Computed values

We ran DFT-r2SCAN on bismuth trisulfide in No. 167 and found that its lowest ω_opt(Γ) (< 0 if imaginary) is 38.76 cm-1, its average high-frequency dielectric constant is 11.71 and its direction-averaged n(0) is 3.423. When Bi2S3 (orthorhombic, Pnma) is measured, the electronic permittivity is 10.9.
When Ga5AlAs2Sb4 in No. 156 (at the lattice parameters of Ga5AlP2Sb4) is calculated with DFT-HSE06, the lowest ω_opt(Γ) (< 0 if imaginary) is 32.60 cm-1.
When RhGaS in No. 31 (under uniaxial strain of -1% in the [010] direction) is calculated with DFT-HSE06, the lowest ω_opt(Γ) (< 0 if imaginary) is 86.98 cm-1.
When Ga3AlAs3Bi in No. 160 is calculated with DFT-r2SCAN (remark: metallic, and in good metals electrons carry most of the heat; the lattice part leaves out scattering by electrons, so may be too high), the lowest ω_opt(Γ) (< 0 if imaginary) is 35.58 cm-1, the average κL at 300 K is 15.02 W/(m·K), the phonon thermal conductivity κph in the plane normal to c at 300 K is 19.10 W/(m·K) and the lattice thermal conductivity (κxx + κyy + κzz)/3 at 300 K with one isotope per element is 15.22 W/(m·K).
When Mg2Zn3SSe4 in No. 160 (ε_biax = +1.6% in the (10-10) plane) is calculated with DFT-PBEsol, the lowest ω_opt(Γ) (< 0 if imaginary) is 34.32 cm-1.
When SrCuAgGeSSe3 in P1 is calculated with DFT-r2SCAN, the lowest ω_opt(Γ) (< 0 if imaginary) is 30.29 cm-1.
When Y3Co2Ga in No. 123 is calculated with DFT-PBEsol, the lowest ω_opt(Γ) (< 0 if imaginary) is 65.84 cm-1.
We ran DFT-r2SCAN on BaCa4Cd in No. 123 and found that its lowest ω_opt(Γ) (< 0 if imaginary) is 36.96 cm-1.
When CdMg2OTe2 in C222 is calculated with DFT-r2SCAN, the lowest ω_opt(Γ) (< 0 if imaginary) is -32.19 cm-1.
When BaMg2N2 in P-3m1 is calculated with DFT-HSE06, the lowest ω_opt(Γ) (< 0 if imaginary) is 86.52 cm-1.
We ran DFT-PBEsol on RbAuH2I4 in No. 23 and found that its lowest ω_opt(Γ) (< 0 if imaginary) is 10.77 cm-1, its average high-frequency dielectric constant is 4.745 and its direction-averaged n(0) is 2.178.
When CsInS2 in No. 166 is calculated with MACE-MPA-0 (machine-learned potential), the lowest ω_opt(Γ) (< 0 if imaginary) is 54.44 cm-1.
When Na2YInO4 in No. 10 is calculated with r²SCAN+D3(BJ), the lowest ω_opt(Γ) (< 0 if imaginary) is 108.6 cm-1, the average high-frequency dielectric constant is 3.491 and the direction-averaged n(0) is 1.869.
We ran r²SCAN+D3(BJ) on tantalum(IV) sulfide in No. 166 (ε_biax = -2.4% in the (0001) plane) and found that its lowest ω_opt(Γ) (< 0 if imaginary) is 235.4 cm-1.
When LaTi5Al4 in P4/mmm is calculated with DFT-PBEsol, the lowest ω_opt(Γ) (< 0 if imaginary) is 70.09 cm-1.
When WMoRh2 in Cmmm is calculated with DFT-PBEsol, the lowest ω_opt(Γ) (< 0 if imaginary) is 89.74 cm-1, the total EPC strength λ is 0.336 and the electron mean free path (EMFP) at 300 K is 13.03 nm.
We ran DFT-r2SCAN on NaNiCl3 in No. 148 and found that its lowest ω_opt(Γ) (< 0 if imaginary) is 108.0 cm-1.
When W5Ag in No. 65 (ε_biax = +1% in the (001) plane) is calculated with DFT-HSE06, the lowest ω_opt(Γ) (< 0 if imaginary) is -27.61 cm-1.
We ran PET-MAD-S 1.6 (machine-learned potential) on Ti3MoGa2 in P4/mmm and found that its lowest ω_opt(Γ) (< 0 if imaginary) is 79.68 cm-1.
When Al6P3As2Sb in No. 156 is calculated with DFT-PBEsol, the lowest ω_opt(Γ) (< 0 if imaginary) is 39.95 cm-1, the average κL at 300 K is 23.17 W/(m·K), the phonon thermal conductivity κph in the plane normal to c at 300 K is 29.48 W/(m·K) and the lattice thermal conductivity (κxx + κyy + κzz)/3 at 300 K with one isotope per element is 23.26 W/(m·K).
When Pb3FeNb2O9 in P-3m1 is calculated with DFT-r2SCAN, the lowest ω_opt(Γ) (< 0 if imaginary) is -82.51 cm-1.
When Sc2NiZn in Amm2 is calculated with DFT-r2SCAN, the lowest ω_opt(Γ) (< 0 if imaginary) is 135.6 cm-1.
We ran DFT-HSE06 on Rh5Ni in P4/mmm and found that its lowest ω_opt(Γ) (< 0 if imaginary) is 98.59 cm-1.
We ran DFT-PBEsol on Mg4SnTe5 in No. 71 and found that its lowest ω_opt(Γ) (< 0 if imaginary) is 48.52 cm-1.
We ran DFT-HSE06 on KBr2 in No. 12 (ε_biax = +1.5% in the (100) plane) and found that its lowest ω_opt(Γ) (< 0 if imaginary) is 27.89 cm-1.
When BaLa2HfO6 in No. 146 is calculated with DFT-r2SCAN, the lowest ω_opt(Γ) (< 0 if imaginary) is 81.90 cm-1, the average high-frequency dielectric constant is 4.053, the direction-averaged n(0) is 2.013 and the double refraction (ne − no) is -0.064.
When In8P7As in P3m1 is calculated with DFT-r2SCAN, the lowest ω_opt(Γ) (< 0 if imaginary) is 26.53 cm-1, the average κL at 300 K is 37.98 W/(m·K), the phonon thermal conductivity κph in the plane normal to c at 300 K is 41.32 W/(m·K), the κL along the c axis at 300 K is 31.32 W/(m·K) and the lattice thermal conductivity (κxx + κyy + κzz)/3 at 300 K with one isotope per element is 38.15 W/(m·K).
We ran HISS on NbRu3Si4 in No. 146 and found that its lowest ω_opt(Γ) (< 0 if imaginary) is 154.6 cm-1.
We ran optB88-vdW on Ru2Si in No. 225 (at 8 GPa) and found that its lowest ω_opt(Γ) (< 0 if imaginary) is 201.9 cm-1.
We ran rVV10 on GeBiSe3 in R-3 and found that its lowest ω_opt(Γ) (< 0 if imaginary) is 28.63 cm-1.
When oxygen in No. 67 is calculated with r²SCAN+D3(BJ), the lowest ω_opt(Γ) (< 0 if imaginary) is 87.13 cm-1.
When Li5Pd in No. 189 (at the lattice parameters of Mg5Pd) is calculated with HSE03, the lowest ω_opt(Γ) (< 0 if imaginary) is 68.02 cm-1.